- Ag₂Li₂TiS₄ (space group I4̄2m): r2SCAN meta-GGA median optical excitation energy 4.549 eV
- germane (space group I4̄3m): r2SCAN+D3(BJ) median optical excitation energy 8.544 eV
- 2H-YCuO₂, (0001) biaxial strain, ε = -3%: G0W0+BSE median optical excitation energy 6.025 eV
- silver copper sulfide (space group Ima2): r2SCAN+D3(BJ) median optical excitation energy 3.834 eV
- C₆H₁₂N₂Te₄ (space group P1̄): HSE06+BSE median optical excitation energy 4.091 eV
- SrAg2SnS3Se (space group P2): HSE06 hybrid DFT median optical excitation energy 6.003 eV
- lead borophosphate (space group P3₁21), (101̄0) biaxial strain, ε_∥ = +2.4%, ε_⊥ = 0: GGA-PBEsol median optical excitation energy 8.711 eV, E(ε) − E(0) 8.963 meV/atom, average of the two in-plane principal stresses (tension taken as positive) 5.060 GPa
- Lu₂NbVO₈ (space group C2), at 3 GPa: r2SCAN meta-GGA median optical excitation energy 7.676 eV
- Ag₂MgSiO₄ (space group I4̄): r2SCAN meta-GGA median optical excitation energy 8.387 eV
- hafnium germanate (space group Cmmm): GGA-PBEsol median optical excitation energy 8.891 eV, harmonic mean of the directional hole effective masses 1.648 m₀, shear modulus (VRH average) 115.8 GPa, Young's modulus (Voigt–Reuss–Hill average) 297.1 GPa, ν_H 0.283
- BaSrO₄ (space group C2/m), at 16 GPa: r2SCAN meta-GGA median optical excitation energy 11.13 eV
- calcium hexafluorosilicate (space group R3̄): HSE06+BSE median optical excitation energy 13.45 eV
- LiNbO3-type ZnGeO3 (space group R3c), -2.4% biaxial strain in the (11-20) plane, other dimensions held: r2SCAN meta-GGA median optical excitation energy 11.16 eV, E(ε) − E(0) 19.59 meV/atom, average of the two in-plane principal stresses (tension taken as positive) -13.92 GPa
- cubic LaAlO3 (space group Pm-3m): RS-DDH (remark: doubtful: the result may have an error that comes from the set-up or the analysis) median optical excitation energy 11.02 eV
- magnesium telluride (space group P4₂/mnm), [100] axis strained uniaxially by -1%: HSE06+BSE median optical excitation energy 4.382 eV
- K₂LiScBr₆ (space group P4/mcc): r2SCAN meta-GGA median optical excitation energy 8.422 eV, energy relative to the ordered I4/m structure 32.41 meV/atom
- KNiO₆I (space group P312), [0001] axis strained uniaxially by +2.4%: HSE06+BSE median optical excitation energy 4.758 eV
- orthorhombic perovskite yttrium scandate, [100] axis strained uniaxially by +1%: r2SCAN meta-GGA median optical excitation energy 8.829 eV, E(ε) − E(0) 0.959 meV/atom, uniaxial stress (tension positive) 2.655 GPa
- Cu₂HgSiS₄ (space group I4̄2m): r2SCAN meta-GGA median optical excitation energy 4.696 eV
- Ga₅H₉ (space group I4mm): TASK median optical excitation energy 7.004 eV
- MgY₂HfO₆ (space group R3): MS0 median optical excitation energy 9.830 eV
- YInCO (space group P6₃mc): HSE06+BSE median optical excitation energy 4.809 eV
- GaAlPAs (space group Pmm2): TASK median optical excitation energy 5.596 eV
- FrRbK₂Cl₄ (space group P2/m): SCAN+rVV10 median optical excitation energy 11.10 eV